Computed values

compound; symmetry; case; functional; result
As2AlB3N6; P3m1; external pressure of 2 GPa; DFT (PBE); electronic density of states near the Fermi level (within about 0.4 eV) 0.175 states/eV per atom
Pt8GeSi3; P2/m; +1% biaxial strain in the (001) plane; DFT (PBEsol); "electronic density of states near the Fermi level (within about 0.4 eV) 0.275 states/eV per atom; elastic strain energy 3.394 meV/atom; average of the two in-plane principal stresses (tension taken as positive) 3.324 GPa"
VGe2Sb; P3m1; -; r²SCAN+rVV10; electronic density of states near the Fermi level (within about 0.4 eV) 0.584 states/eV per atom
Ti-Cu-Sn compound Ti10CuSn6; P-31m; under +3% shear between [1-100] and [11-20]; DFT (PBEsol); "electronic density of states near the Fermi level (within about 0.4 eV) 0.966 states/eV per atom; elastic strain energy 1.889 meV/atom; shear stress 1.272 GPa"
Au-Cu-Sn compound AuCuSn2; P3m1; (0001) in-plane biaxial strain of -3.6%, no out-of-plane cell relaxation; DFT (PBEsol); "electronic density of states near the Fermi level (within about 0.4 eV) 0.310 states/eV per atom; elastic strain energy 40.37 meV/atom; average of the two in-plane principal stresses (tension taken as positive) -9.270 GPa"
Ge3Bi2Te6; R3m; +0.5% (0001) biaxial strain; r²SCAN+rVV10; "electronic density of states near the Fermi level (within about 0.4 eV) 0.241 states/eV per atom; elastic strain energy 0.311 meV/atom; average of the two in-plane principal stresses (tension taken as positive) 0.347 GPa"
ordered ReS0.5Te1.5; P-3m1; -; DFT (r2SCAN); electronic density of states near the Fermi level (within about 0.4 eV) 0.821 states/eV per atom
In8WSSe6; P3m1; +2.25% shear strain between [1-100] and [11-20]; rVV10; "electronic density of states near the Fermi level (within about 0.4 eV) 0.321 states/eV per atom; elastic strain energy 0.565 meV/atom; shear stress 0.242 GPa"